DFT results

Q: What does GGA-PBEsol give for Nb2Hf3O10 (I4/mmm, no. 139) (biaxially strained by +2.4% in the (001) plane, cell otherwise fixed) (remark: doubtful: the average over energy may be far from the value at the Fermi level itself, and can even change the other way)?
A: The DOS within ~0.4 eV of E_F is 0.530 states/eV per atom.

Q: What does GGA-PBEsol give for Al6Zn3Nb4Si3 (Pmm2, no. 25) (+2% isotropic strain within the (010) plane)?
A: The DOS within ~0.4 eV of E_F is 0.290 states/eV per atom, the elastic strain energy is 8.526 meV/atom and the average in-plane normal stress (+ tensile, − compressive) is 4.495 GPa.